Calculated properties

Formula	Method	Shortest bond from adsorbate C to surface Rh [Å]	Longest C-C bond length within the adsorbate [Å]
cyclo-CH2CH2CH2CH2CH2CH adsorbed on Rh(100)	rev-vdW-DF2	2.10	1.53